First-principles data

DFT (r2SCAN) predicts that Cu₆S₅ (R3̄) has an average volume per atom of 16.8 Å³ per atom.

DFT (r2SCAN) predicts that half-Heusler ZrPtSn has a high-frequency dielectric constant of 15.59, a minimum optical phonon frequency at q = 0 of 165 cm^-1 and a frequency of the highest phonon mode of 206 cm^-1.

r2SCAN, of the electrons alone, at long wavelengths predicts that BiThO₃(IO₃) (Pca2₁) has a double refraction of 0.077 and a n of 2.255.

DFT (r2SCAN) predicts that Lu3CuSiS7 (P63) has an average volume per atom of 19.4 Å³ per atom.